First-principles data

With HSE06 (partly with r2SCAN force constants) + T-matrix and Boltzmann transport, we obtain for vanadium at the Al position in AlAs (neutral defect with 2 unpaired electrons) (remark: the same calculation in r2SCAN missed its lab check; leaves out scattering by the defect's spin or reorientation) a defect concentration nd that lowers κL by 10% at 300 K of 9.9e+18 cm^-3 and a defect concentration nd that lowers κL by 50% at 300 K of 1.4e+20 cm^-3. Calculations on HfI4 adsorbed on bare CoSi2(111), ending in a Si-Co-Si trilayer (coverage 0.91 per nm², intact) with r2SCAN+rVV10 (remark: at best metastable, as a reacted form is lower in r2SCAN+rVV10) yield a min. d(Hf–Si), adsorbate Hf to surface Si of 2.97 Å, a min. d(I–Si), adsorbate I to surface Si of 2.78 Å, a min. d(I–Co), adsorbate I to surface Co of 2.69 Å, a min. d(Hf–Co), adsorbate Hf to surface Co of 2.54 Å and a largest Hf-I bond length change, adsorbed minus free molecule of 0.448 Å. With BEEF-vdW on rev-vdW-DF2 geometries, we obtain for an ordered monolayer of the phosphonic acid C8H19O3P (R-PO(OH)2 → RPO3H* + ½ H2, R = octyl) on clean Ru(0001) (coverage 3.97 molecules nm⁻², 1 per surface cell) (remark: not checked against measurements) an average reaction energy per adsorbate (uncoated surface and gas as reference, negative = favourable) of -1.97 eV and a Φ_bare of 5.23 eV. With HSE06 on r2SCAN geometries, we obtain for an O atom (bonded to 1 In, 1 Ga and 2 Zn; to 1 Ga and 2 Zn without the defect; 3.64 Å from the defect) at an O vacancy holding one H (charge -1; as H on metal; the missing O was bonded to 1 In, 2 Ga and 1 Zn; nearest metals Ga at 1.8 Å, Ga at 2.1 Å, In at 2.3 Å, Zn at 2.4 Å and In at 3.7 Å) in a-InGaZnO4 (remark: such values missed their lab check; a learned potential made the glass; metals trap two of the electrons, and in HSE06 such forms are almost never as stable as charge +1) a ¹⁷O quadrupolar coupling constant C_Q of -4.45 MHz. With r2SCAN ΔSCF on r2SCAN+rVV10 geometries, we obtain for a surface Ni atom (bonded to 6 Al and 3 Ni, and to 2 C of the adsorbate; level with the adsorbate-free surface's top heavy atom) beside intact adsorbed thiophene on clean (110)-oriented NiAl surface (areal coverage of 1.08 per square nanometer) (remark: its lab check passed, but had no case like this) a Ni 2p3/2 core-level binding energy (CLBE, Fermi-level reference, aligned to one measured peak) of 853.05 eV, a Ni 2p3/2 BE shift from the substrate signal of 0.18 eV, a ΔBE_initial(Ni 2p3/2) vs. substrate peak of 0.12 eV and a final-state component of the Ni 2p3/2 CLS (referenced to the substrate line) of 0.06 eV. With ωB97M-V//r2SCAN+rVV10, we obtain for the reaction O-H* + MoCp2H2 → O-MoH2(C5H5)* + CpH (MoCp2H2 = bis(cyclopentadienyl)dihydridomolybdenum) on methylated a-SiO2 slab modeling SiOCH, bearing 2.8 Si-CH3 groups and 1.4 OH groups per nm² (1.45 nm² surface unit cell) (remark: r2SCAN+rVV10 missed its lab check on barriers; one patch of a glass that a learned potential made; the slab may have a lower form) a surface reaction barrier starting from the adsorbed state of 2.08 eV and a transition-state level, with the zero of energy at the separated reactants of 1.13 eV. Calculations on the gas-phase dissociative electron attachment e⁻ + HC3N → NCCC + H⁻ (parent molecule: cyanoacetylene) with CCSD(T)//ωB97X-D3(BJ) (remark: not checked against measurements) yield a thermochemical threshold at 0 K of 5.08 eV. Calculations on an O vacancy with added H near the interface of amorphous Al2O3 on amorphous InGa3Zn2O8 (0.8 Å into the amorphous InGa3Zn2O8 from interface 2) with HISS (remark: one site in one model; a lower structure may be missing; the passivant doesn't stay bonded at the defect; includes a wider rearrangement of the stack; not checked against measurements) yield a dissociation energy for release of a free H atom, defect charge q = +2 in both initial and final states of 0.43 eV, an E_bind of H (isolated-atom reference, positive = stable against loss of the atom), EF at the amorphous InGa3Zn2O8 VBM of 6.17 eV, a detachment energy of hydrogen as a free atom when the Fermi level lies at midgap of amorphous InGa3Zn2O8 of 4.27 eV and a H binding energy with EF at the conduction band edge of a-InGa3Zn2O8 (free-atom reference, positive = bound) of 2.36 eV. With harmonic transition-state theory on RPBE//rev-vdW-DF2, we obtain for *SiCl2I2 → *SiCl2I + *I on TaSi2(10-12) (Si-terminated) a log10 of the reactive sticking coefficient at 300 °C of -10.5. With PBEsol, we obtain for an individual W ad-atom on W(110) whose topmost layer has one in four atoms replaced by Ga (remark: the same calculation in r2SCAN+rVV10 missed its lab check on metal adatoms; the added element's arrangement is assumed) an Ead, free-atom reference (negative for exothermic adsorption) of -7.184 eV. With r2SCAN+rVV10//rev-vdW-DF2, we obtain for the ScI3* + AlH2* → AlH2I* + ScI2* step on the (111) surface of Al3Sc with mixed Al/Sc termination (remark: the same calculation in rev-vdW-DF2 missed its lab check) an energy barrier measured from the isolated adsorbed reactants of 1.38 eV. Calculations on a Fe interstitial (Fe_i) in C (space group Fd-3m, No. 227) (neutral charge state, spin moment 2 μB, defect density 1×10²⁰ cm⁻³) with PBEsol (partly with r2SCAN force constants) + T-matrix and Boltzmann transport (remark: the same calculation in r2SCAN missed its lab check; leaves out scattering by the defect's spin or reorientation; from a small supercell, whose images affect the defect strongly) yield a lattice thermal conductivity κL at 300 K with the defect modeled as a massless force-constant perturbation of 554 W m⁻¹ K⁻¹. With transition-state theory on PBEsol with r2SCAN+rVV10's prefactor, we obtain for a single Cu adatom at a B step (with a triangular microfacet), with Zn in every second site of its edge, of Cu(111) (remark: the same calculation in r2SCAN+rVV10 missed its lab check on barriers; the added element's arrangement is assumed; the prefactor is assumed, and may be tenfold off; only a scale, as the barrier is under 3 kT) a per-path rate constant for interlayer exchange down the step at 400 °C of 1.9e+11 s⁻¹. With transition-state theory on optB88-vdW//r2SCAN+rVV10, we obtain for the reaction O-[C4H12NSi]* + HfCl4 → O-HfCl3* + [C4H12NSi]Cl at a full inhibitor layer of bis(dimethylamino)dimethylsilane (bound by SiMe2(NMe2)2 + H* → SiC4H12N* + C2H7N; 1.8 per nm²), less one molecule per cell, on amorphous Al2O3 with 7.2 OH per 100 Å² of surface (1.11 nm² slab cell, gas phase at 10 Pa) (remark: not checked against measurements; an unconfirmed saddle; one patch of a glass that a learned potential made; the slab has a lower form; with estimated vibrations) a log10 of the forward rate constant from the adsorbed state (s⁻¹) at 250 °C of -10.7. Calculations on gaseous Rh(SiH3)(CO)⁻ (anion of: carbonyl(silyl)rhodium) with ωB97M-V//ωB97X-D3(BJ) yield a 2S+1 (ground state) of 2. With harmonic transition-state theory on optB88-vdW//rev-vdW-DF2, we obtain for the reaction SiHBr* → SiH* + Br* on Si-terminated C54-TiSi2(111) (remark: the same calculation in rev-vdW-DF2 missed its lab check on barriers) a log10(kf/s⁻¹) at 200 °C of 7.7, a log10(kf/s⁻¹) at 300 °C of 8.6, a log10(kf/s⁻¹) at 400 °C of 9.3 and a log10 of the reverse rate constant in s⁻¹ at 300 °C, per site at unit coverages of 9.7.